Calculated properties

Q: What does PET-OMAD-S (machine-learned potential) give for WTiSeS in P3m1, trigonal?
A: The single-crystal elastic constant C44 is 156.4 GPa and the maximum phonon frequency at Γ (simulation cell) is 363.5 cm-1.

Q: What does optB88-vdW give for distrontium nitride in R$\bar{3}$m, rhombohedral?
A: The V/N is 29.1 Å3/atom.

Q: What does DFT (LDA) give for an atomically thin sheet of ScSbTe$_{3}$ (two layers, turned 180°, Te over a deeper Te) (remark: doubtful)?
A: The CBM depth below vacuum is 3.53 eV.

Task: estimate the MACE-MPA-0 (machine-learned potential) result for BiSnNi$_{2}$ in P$\bar{6}$m2, hexagonal (1 + 1 superlattice).
Answer: B$_{0}$ 89 GPa

Q: What does SevenNet-l3i5 (machine-learned potential) give for NbTaScLaO$_{8}$ in P1, triclinic (2 + 2 superlattice)?
A: The heat of formation is -3.07 eV/atom.

Task: estimate the SevenNet-0 (machine-learned potential) result for Cu2Sb-type MnAlGe in P4/nmm.
Answer: heat of formation -0.24 eV/atom

Task: estimate the rev-vdW-DF2 result for an atomically thin sheet of SnSSe (two layers, parallel, Se over S).
Answer: bilayer E$_{bind}$ per unit area 0.161 J/m2

Q: What does DFT-PBE give for SnGeSe$_{2}$ in Cm, monoclinic?
A: The average distance between Se and its 6 nearest neighbours is 2.966 Å.

Task: estimate the PET-MAD-S 1.6 (machine-learned potential) result for TiSiGe$_{2}$ in P$\bar{4}$m2, tetragonal.
Answer: single-crystal elastic constant C11 83.59 GPa, single-crystal elastic constant C12 42.79 GPa, single-crystal elastic constant C13 65.54 GPa, single-crystal elastic constant C33 114.0 GPa, single-crystal elastic constant C44 -20.00 GPa and maximum phonon frequency at Γ (simulation cell) 346.7 cm-1

Task: estimate the revPBE+D3(BJ) result for an atomically thin sheet of Zn$_{2}$PBr (two layers, parallel, Br over Zn) (remark: doubtful).
Answer: CBM depth below vacuum 3.77 eV

Q: What does LAK give for In$_{2}$NAs in P3m1, trigonal?
A: The DOS within ~0.4 eV of E$_{F}$ is 0.135 states/eV per atom.

Task: estimate the DFT-r2SCAN result for GaInS$_{2}$ in Pmn2$_{1}$, orthorhombic.
Answer: effective mass of electrons 0.28 m_e

Task: estimate the DFT (LDA) result for TiNbCN in P3m1.
Answer: V/N 10.0 Å3/atom

Task: estimate the r²SCAN+D3(BJ) result for an atomically thin sheet of BiSbSe$_{2}$Te (two layers, parallel, Se over Se).
Answer: bilayer E$_{bind}$ per unit area 0.183 J/m2

Q: What does WC give for HfZrCN in P-6m2 (2 + 2 superlattice)?
A: The DOS within ~0.4 eV of E$_{F}$ is 0.265 states/eV per atom.

Task: estimate the HSE06@PBE result for a sheet of InGaSeTe (two layers, parallel, Se over Ga) (remark: doubtful).
Answer: CBM depth below vacuum 3.49 eV